DFT results

crystal & space group & functional & CBM effective mass [m0] \\
\hline
tetragonal Sn5SSe3Te & I4mm & HISS & 0.17 \\
cubic NaLiS & F-43m & DFT (PBEsol) & 0.32 \\
tetragonal SrGa2S4 & I422 & DFT (PBEsol) & 0.41 \\
tetragonal YGaV2O8 & I-4 & r2SCAN+D3(BJ)-ATM & 3.53 \\
rhombohedral In3GaP3Sb & R3m & HISS & 0.10 \\
monoclinic Sr2Ge4Te5S & C2/m & optB88-vdW & 0.15 \\
orthorhombic Ga2AlP2N & Imm2 & r2SCAN meta-GGA & 0.39 \\
tetragonal Sr3PbO4 & I4mm & HSE06 hybrid DFT & 0.65 \\